Calculated properties

When the S_N–Cd_Ga pair in wurtzite gallium mononitride [P63mc, no. 186] (charge +1, spin 1/2, about C1 symmetry, nucleus: Ga with 4 N at 1.94 Å, 1.94 Å from the atom with the most spin) is calculated with DD-PBE0 on HSE06 geometries (remark: the isotropic part lacks core polarization), the isotropic ⁶⁹Ga hyperfine coupling a is -84.3 MHz and the axial ⁶⁹Ga hyperfine coupling b (A∥ = a + 2b) is 1.83 MHz. We ran r2SCAN on HSE06 geometries on the W_Ga defect in β-gallium sesquioxide (charge 0, spin 3/2, on the Ga site with 6 O at a mean 2.00 Å, about Cs symmetry, nucleus: Ga with 4 O at 1.83 to 1.87 Å, 3.43 Å from the atom with the most spin, mean of 2 alike) (remark: the isotropic part lacks core polarization; in a test radical the isotropic part was over 25% off the all-electron value) and found that its isotropic ⁶⁹Ga hyperfine coupling a is 14.9 MHz and its axial ⁶⁹Ga hyperfine coupling b (A∥ = a + 2b) is 0.61 MHz.